Calculated properties

compound & system & functional & Ge-O Wiberg bond order (bond to the leaving group) & intrinsic atomic orbital charge on the central Ge [e] & intrinsic atomic orbital charge on the leaving O [e] \\
\hline
intermediate in the aqueous cleavage of the Ge-O bond of Ge(GeH3)3-OGeH3 (a cluster model of germanium's native oxide) by OH⁻ & 3 further explicit waters, etchant at 1 mol/L, associative path; at this point: adduct & ωB97M-V/SMD//B3LYP-D4 & 0.45 & 0.46 & -0.97 \\
the first intermediate in the aqueous cleavage of the Ge-O bond of GeF3-OSiH3 (a cluster model of SiGe's oxide) by H2O2 (keeping its O-O bond) & 3 further explicit waters, etchant at 1 mol/L, associative path; at this point: adduct & ωB97M-V/SMD//B3LYP-D4 & 0.69 & 1.85 & -0.96 \\